Computed values

compound	system	theory	remark	change in adsorption energy relative to the clean surface (positive = weaker binding) [eV]
RhCl(CO)2 adsorbed on the mixed aluminum/rhodium-terminated (110) face of RhAl already covered with 3.0 CH3CH(CH2)CH3 species per square nanometer	periodic surface cell of 1.01 square nanometres	optB88-vdW//rev-vdW-DF2	the same calculation in rev-vdW-DF2 missed its lab check on clean surfaces; an adsorbed state may be short-lived; it may split as it lands	0.13
CHOH adsorbed on Mo(110) precovered with 1.1 PhMe per nm²	1.75 nm² cell	r2SCAN+rVV10//rev-vdW-DF2	the same calculation in rev-vdW-DF2 missed its lab check on clean surfaces; an adsorbed state may be short-lived; the clean surface's cell may differ in width	0.11